Calculated properties

Formula & Symmetry & Method & Remark & Formation enthalpy [eV/atom] & measured \\
\hline
cubic boron nitride & - & PET-MAD-S 1.6 (machine-learned potential) & - & -1.36 & formation enthalpy -1.383 eV/atom (cubic (c-BN), 298 K, fluorine combustion calorimetry) \\
AgMoSr$_{2}$O$_{6}$ & No. 12 & r2SCAN & - & -2.26 & - \\
IrHf$_{4}$ & No. 72 & r2SCAN & doubtful: it includes the strain energy of another functional's geometry & -0.33 & - \\
Al$_{3}$P$_{2}$As & No. 71 & PBEsol & - & -0.32 & - \\
CaMg2Ir & Cmcm & PBEsol & - & -0.31 & - \\
Cu6Ge & R-3m & SG4 & - & -0.02 & - \\
RbNaCu4Cl4I2 & Pm, no. 6 & r2SCAN & - & -1.01 & - \\
VCs$_{3}$Te$_{4}$ & No. 217 & PBEsol & - & -0.71 & - \\